DFT results

harmonic transition-state theory on optB88-vdW//rev-vdW-DF2 predicts that the reaction RuCp2* → Ru(cyclo[CCHCHCHCH])(Cp)* + H* on Ru(0001) precovered with 7.5 H per nm² (1.59 nm² surface supercell) (remark: the same calculation in rev-vdW-DF2 missed its lab check on clean surfaces' barriers; any barrier to entering the layer is left out; may be too fast, as any rise to the separated fragments isn't counted) has a log10 γ (reaction probability per gas-phase collision with the surface, no blocking by the layer, 300 °C) of 0.0.

harmonic transition-state theory on rev-vdW-DF2 predicts that the reaction Mo((CH3)3CN)2(N(CH3)2)2* → Mo((CH3)3CN)2(CH3NCH2)(N(CH3)2)* + H* on Mo(110) precovered with 1.1 (CH3)3CN per nm² (1.75 nm² surface supercell) (remark: this method missed its lab check on clean surfaces' barriers; may be too fast, as any rise to the separated fragments isn't counted) has a log10 γ (reaction probability per gas-phase collision with the surface, no blocking by the layer, 300 °C) of 0.0.